compound, space group, system, theory, remark, result
Mg4Pt2GaSi, P-6m2, -, r2SCAN+SOC, -, mean density of states in a window of roughly ±0.2 eV centred on E_F 0.151 states/eV per atom
Ca3Ag2Zn, Cmmm, -, r2SCAN, -, mean density of states in a window of roughly ±0.2 eV centred on E_F 0.752 states/eV per atom
ScTi4Rh5, P4/mmm, -, LDA, -, mean density of states in a window of roughly ±0.2 eV centred on E_F 1.084 states/eV per atom
BaPd2Au(10-10) slab, R-3m, 5.3 Å thick film, r2SCAN, -, mean density of states in a window of roughly ±0.2 eV centred on E_F 0.370 states/eV per atom
ScTi2Sb, Cmcm, -, PBEsol, -, mean density of states in a window of roughly ±0.2 eV centred on E_F 0.905 states/eV per atom
Ra2SrPtO6(110) slab, Fm-3m, 9.1 Å thick film, HSE03, -, mean density of states in a window of roughly ±0.2 eV centred on E_F 0.342 states/eV per atom
La6RhCo2, P-31m, "(10-10) surface, 12.1 Å film", rMS-RPBEl, -, mean density of states in a window of roughly ±0.2 eV centred on E_F 1.083 states/eV per atom
Ca2Pd4InSn, -, "(10-10) film, about 8 Å thick, with Sr for the outermost Ca", HSE06, doubtful, mean density of states in a window of roughly ±0.2 eV centred on E_F 0.404 states/eV per atom
Sc2O(11-20) slab, P-3m1, 8.0 Å thick film, HSE06, -, mean density of states in a window of roughly ±0.2 eV centred on E_F 0.522 states/eV per atom
Hf4InC2As, P-6m2, -, PBEsol, -, mean density of states in a window of roughly ±0.2 eV centred on E_F 0.398 states/eV per atom; isotropic shear modulus μ (Hill approximation) 98.03 GPa; E_VRH 242.6 GPa; C11 273.8 GPa; C12 84.89 GPa; C13 98.66 GPa
Sc5GeTe4(100) slab, I4/m, 9.1 Å thick film, HSE06, -, mean density of states in a window of roughly ±0.2 eV centred on E_F 0.459 states/eV per atom
WRh4Pt4, I4/mmm, -, LDA, -, mean density of states in a window of roughly ±0.2 eV centred on E_F 0.978 states/eV per atom